Calculated properties

| compound | system | functional | remark | result |
|---|---|---|---|---|
| TiN(111) with a full O layer on the sites of the next N layer and one third of the O terminated by H, versus amorphous SiO2 (4.1 OH/nm²) | initial uptake of tricarbonyl(trimethylenemethane)ruthenium with no inhibitor, under 10 Pa of precursor | transition-state theory on optB88-vdW//r2SCAN+rVV10 (no better than guessing on published processes) | r2SCAN+rVV10 missed its lab check on sticking probabilities; first steps on ideal surfaces, not a film's selectivity; one patch of a glass that a learned potential made; the reference surface relaxed to a lower form; the slab has a lower form; this approach missed its lab check on selectivity; uptake on oxidised TiN may be too low | decimal log of the ratio of uptake rates on oxidized TiN and on SiO2 at 150 °C -8.0 |
| cleavage of the ZrCl3(NH3)–Cl bond in gas-phase ZrCl4(NH3) | - | r2SCAN-D4//ωB97X-D3(BJ) | not checked against measurements | bond dissociation energy at 0 K 4.82 eV |
| α-cristobalite SiO2(101) with a single-silanol density of 4.9 nm⁻² | band of the C-C stretch of CH bonded to two C and Ru (mixed with the bend of CH bonded to two C and Ru; the higher in wavenumber of 2 such; one mode per cell) at the reacting site after the step O-H* + Ru(EtCp)(dmpd) → O-Ru(EtCp)* + Hdmpd (dmpd = 2,4-dimethylpentadienyl), slab model with a cell area of 1.6 nm² | rev-vdW-DF2 | the product may have lower forms | ⟨d⟩ of the stretching bonds 1.443 Å |
| the reaction AlH3Br* → AlH3* + Br* on Al-terminated γ-TiAl(110) | - | optB88-vdW//rev-vdW-DF2 | the same calculation in rev-vdW-DF2 missed its lab check; a bond is so stretched that an adsorbate may be little more than its pieces | activation energy from the adsorbed reactant 0.59 eV |
| hydroxylated (-111) face of monoclinic-phase HfO2 bearing 2.3 terminal and 2.3 bridging OH groups per square nanometer | F atom (in CHF; bonded to C) of reacted CF2 (split into CHF (with H from the slab, on O) and F (on Hf)), 0.76 nm⁻² coverage | PBEsol ΔSCF on r2SCAN+rVV10 geometries | its lab check passed, but had no case like this; other products may be lower; less sure, as electrons probably drifted into a level that the hole pulls down | F 1s binding energy (referenced to the vacuum level of the adsorbate-free surface, calibrated to one measured line) 693.52 eV |
| gas-phase dissociation CuCp(OH) → CuCp + OH | - | ωB97M-V//ωB97X-D3(BJ) | not checked against measurements; the double hybrid and the other functionals disagree | bond dissociation energy at 0 K 2.83 eV |
| gas-phase dissociation ZnEt2 → ZnEt + C2H5 | - | r2SCAN-D4//ωB97X-D3(BJ) | not checked against measurements | bond dissociation energy at 0 K 2.55 eV |
| monoclinic gallia | P on the O site, threefold-coordinated O site with two tetrahedral Ga neighbors, -1 charge state, P displaced off-site, free-carrier scattering neglected, defect concentration 1×10²⁰ cm⁻³ | PBEsol (partly with r2SCAN force constants) + T-matrix and Boltzmann transport | the same calculation in r2SCAN missed its lab check on dopants that give free carriers; the defect's scattering is probably a little low; the longest shear waves are probably too slow | mean phonon scattering rate at 1 THz due solely to defect-induced IFC changes 1.4 ns⁻¹ |